Simulation summary

r2SCAN gives Au2GaAlO4 [Pnnm] a mass per unit volume of 9.945 g/cm³, an average nearest-neighbor distance of 1.976 Å, a unit-cell edge length a of 5.120 Å, a unit-cell edge length b of 12.27 Å, a c of 2.949 Å and an average of the 2 shortest interatomic distances from the Au site of 2.102 Å.
PBEsol predicts that C2 Hf1 Sn3 Zr4 [Fmmm, #69] has an atomic volume of 19 Å³ per atom.
r2SCAN gives Li2ZnSi [F-43m] a calculated min. direct gap of 1.454 eV.
PET-MAD-S 1.6 (machine-learned potential) gives Al1 O6 Sr2 W1 [Fm-3m, #225] a bulk modulus B of 183 GPa.
PBEsol predicts that K1 La1 S1 Se1 [R3m, #160] has a ΘD (elastic) of 249.9 K.
r2SCAN predicts that Ba2Sr4ZrO8 [I4/mmm] has a calculated band gap of 3.4 eV.
PBEsol predicts that Mo7 Ta1 [Im-3m, #229] (remark: without LO-TO splitting) has a top zone-centre optical mode of 267 1/cm.
Stillinger-Weber (force field) predicts that ordered Zn0.5Hg0.5Se [Cm, #8] (+1% uniaxial strain along [001]) has a strain-induced change in total energy of 0.466 meV atom⁻¹ and a tension-positive uniaxial stress of 0.597 GPa.
r2SCAN gives Mg3 Rh4 Ti1 [P4/mmm, #123] an atomic volume of 15 Å³ per atom.
rev-vdW-DF2 gives alpha-oxygen [C2/m, #12] (at 6 GPa) a lowest Γ-point phonon frequency excluding acoustic modes (imaginary reported as negative) of 59.76 1/cm.
r²SCAN+D3(BJ) gives Ti2WMoS2Se6 [Pmm2] (-2% biaxial strain in the (010) plane) a lowest Γ-point phonon frequency excluding acoustic modes (imaginary reported as negative) of 22.90 1/cm.
HSE06 predicts that As1 Ca2 Cu2 P1 [P-6m2, #187] (-1.6% uniaxial strain along [1-100]) has an atomic volume of 19 Å³ per atom.